SrCrF4 (#140) / r2SCAN+U / shear modulus G: 30 GPa / Young's modulus (Y): 79 GPa
MnFeB3 (#63) / r2SCAN meta-GGA / shear modulus G: 170 GPa / Young's modulus (Y): 408 GPa
Co2Ni6Cu3 (#166) / r2SCAN meta-GGA / shear modulus G: 89 GPa / Young's modulus (Y): 234 GPa
ordered AlSb0.125As0.875 (#216) / r2SCAN meta-GGA / shear modulus G: 43 GPa / Young's modulus (Y): 107 GPa